First-principles data

r2SCAN gives the La1 O4 Rb1 Si1 (111) surface (Pnma, No. 62) a surface energy of 0.8 J/m².

r2SCAN gives Pb2RuI6 (P-31m) a volume of 42 Å³ per atom.

r2SCAN predicts that the N8 Rb3 Si2 W2 (201) surface (P-4m2, No. 115) has a surface energy of 1.1 J/m².

r2SCAN predicts that Al5 Fe2 (P6$_3$/mmc, No. 194) has a formation energy of -0.2 eV per atom. When Al5 Fe2 (Cmcm) is measured, the formation enthalpy is -178 kJ/mol (298 K, reaction of elemental powders, possibly incomplete, DSC reaction synthesis).

r2SCAN predicts that O5 Sn3 Ti1 (Pmc2$_1$, No. 26) has a volume of 16 Å³ per atom.

r2SCAN+rVV10 predicts that Bi1 O36 Pb17 Ti6 (Pm, No. 6) has a volume of 15 Å³ per atom.

r2SCANh gives Ca1 O4 Y2 (Fd-3m, No. 227) a volume of 16 Å³ per atom.

r2SCAN gives Bi1 Nb4 Ta19 Tl1 (P4mm, No. 99) a net magnetic moment of 0.0 μB per atom.

r2SCAN predicts that Bi1 Cs1 O6 Ra1 Te1 (P4$_2$/mmc, No. 131) has a volume of 16 Å³ per atom.

r2SCAN predicts that Cs2CuVTe4 (Fddd) has an electronic permittivity by r2SCAN of 7.02.

r2SCAN0 predicts that Al6 Ga5 Li11 Mg2 O24 (C2/m, No. 12) has a formation energy of -2.7 eV per atom.

r2SCAN+rVV10 predicts that Mo1 S8 Se6 W6 (R3, No. 146) has a density of 7.92 g/cm³, an energy above competing phases of 4 meV/atom and a cohesive energy of 5.43 eV/atom.

r2SCAN gives Fe7 Ga1 (I4/mmm, No. 139) a density of 8.07 g/cm³, an energy above competing phases of 3 meV/atom, a cohesive energy of 4.50 eV/atom and a states at Fermi level of 0.52 per eV per atom.

r2SCAN gives YScGa4 (Imm2) a net magnetic moment of 0.0 μB per atom.

an optimally tuned hybrid (PBE-based, with a spin-orbit correction) predicts that CaCdO2 (Fd-3m) has a calculated excess of the least direct gap over the band gap, by the optimally tuned hybrid of 0.53 eV.

the study of doping limits (r2SCAN+rVV10, against HSE06's band edges) gives BeSc2Te4 (Pnma) a p-type doping limit above the valence-band top of -0.40 eV and a n-type doping limit below the conduction-band bottom of 0.21 eV.

r2SCAN predicts that Al1 Gd1 Lu6 Mo12 O48 (P1, No. 1) has a formation energy of -2.7 eV per atom.

HSE06 gives In2 Ir3 Li3 (P-4m2, No. 115) a calculated band gap of 0.0 eV.

r2SCAN gives Hg1 O14 Pb3 Ru4 (Pmna, No. 53) a density of 8.76 g/cm³, an energy above competing phases of -10 meV/atom, a cohesive energy of 4.50 eV/atom and a states at Fermi level of 0.30 per eV per atom.

r2SCAN+U gives Mg4Fe8(PO4)(SO4)7F8 (P1) (remark: the magnetic order is undecided) a net magnetic moment of 0.0 μB per atom.

r2SCAN predicts that La1 N3 Ti1 Yb1 (C2/c, No. 15) has a bulk modulus of 110 GPa.

r2SCAN predicts that Al2 Li4 N4 Sr1 (P2$_1$/c, No. 14) has a density of 3.21 g/cm³, an energy above competing phases of 41 meV/atom and a cohesive energy of 4.15 eV/atom.

r2SCAN gives the (111) surface of W2NiRu (P4/mmm) (no spin) a work function of 5.2 eV.

r2SCAN predicts that a neutral K vacancy defect in Ge3 K1 Sn2 (Cmcm, No. 63) has an energy of a vacancy of the least electronegative element of 1.15 eV and a change of the net moment by a vacancy of 0.00 μB.